Compound & Space group & System & Method & Remark & Result \\
\hline
bare silicon (001) surface with a 2×1 reconstruction & - & band of the bend of SiH bonded to three Si (2 modes per cell) at the reacting site after the step SiH3CH3(g) → SiH2CH3* + H* (at neighbouring atoms of two dimers in one row (bare Si and bare Ge)), 2.4 nm² cell & DFT (PBEsol) & the product may have lower forms & intensity-weighted centroid of the harmonic frequencies 586 cm-1 \\
theta-Al$_2$O$_3$ & - & H–vacancy defect pair ($\mathrm{H_{i}}$–$\mathrm{V_{O}}$), charge -1, at a 3-fold site of O, Cs symmetry, local vibrational mode: the highest of 3, an asymmetric Al-H-Al stretch & PBEsol at r2SCAN's lattice & - & harmonic vibrational frequency 2038 cm-1 \\
amorphous SiO2 with 4.1 OH per nm² & - & gain peak (mostly the antisymmetric Si-O stretch of O bonded to two Si) in the infrared difference spectrum (after less before, reacting groups only, field normal to the surface, 20 cm-1 line width) of the step O-H* + SiMe3(OEt) → O-SiMe3* + EtOH, 1.5 nm² cell & r2SCAN+rVV10 & such values missed their lab check in r2SCAN+rVV10; one small patch, and a learned potential made the glass; the product may have lower forms & harmonic frequency 1064 cm-1 \\
gaseous SeO2F⁺ & - & singlet, rearranged, cation of: fluorodioxoselenium & ωB97X-D3(BJ) & - & harmonic vibrational frequency of mode 1 of 6 (ascending order) 286 cm-1; harmonic vibrational frequency of mode 2 of 6 (ascending order) 311 cm-1; harmonic vibrational frequency of mode 3 of 6 (ascending order) 630 cm-1; harmonic vibrational frequency of mode 4 of 6 (ascending order) 740 cm-1; harmonic vibrational frequency of mode 5 of 6 (ascending order) 822 cm-1; harmonic vibrational frequency of mode 6 of 6 (ascending order) 1021 cm-1 \\
hydroxylated monoclinic HfO$_2$($\bar{1}$11) slab carrying 2.3 bridging and 2.3 terminal OH groups per square nanometer & - & band of the antisymmetric C-H stretch of CH3 bonded to Si (6 modes per cell) at the reacting site after the step O-H* + SiMe3Cl → O-SiMe3* + HCl, 1.3 nm² cell & DFT (PBEsol) & such values missed their lab check in r2SCAN+rVV10; the product may have lower forms & intensity-weighted centroid of the harmonic frequencies 3029 cm-1 \\
β-Si$_3$N$_4$(0001) with surface densities of 6.0 nm⁻² for NH$_2$ and 6.0 nm⁻² for NH & - & band of the rock of NH2 bonded to Si (7 modes per cell) at the reacting site before the step N-H* + MoCl5 → N-MoCl4* + HCl, 1.5 nm² cell & DFT (PBEsol) & such values missed their lab check in r2SCAN+rVV10 & intensity-weighted centroid of the harmonic frequencies 864 cm-1 \\
gaseous PO2Br⁺ & - & doublet, cation of: bromodioxophosphorus & ωB97X-D3(BJ) & - & harmonic vibrational frequency of mode 1 of 6 (ascending order) 110 cm-1; harmonic vibrational frequency of mode 2 of 6 (ascending order) 258 cm-1; harmonic vibrational frequency of mode 3 of 6 (ascending order) 329 cm-1; harmonic vibrational frequency of mode 4 of 6 (ascending order) 454 cm-1; harmonic vibrational frequency of mode 5 of 6 (ascending order) 897 cm-1; harmonic vibrational frequency of mode 6 of 6 (ascending order) 1460 cm-1 \\
zinc-blende SiGe & F-43m & interstitial F, an ordered alloy, charge -1, C3v symmetry, local vibrational mode: the 2nd highest of 3, in a phonon gap & PBEsol at r2SCAN's lattice & its lab check passed, but had no case like this; the cell may be too small; may depend on the cell's size and k-points & harmonic vibrational frequency 262 cm-1 \\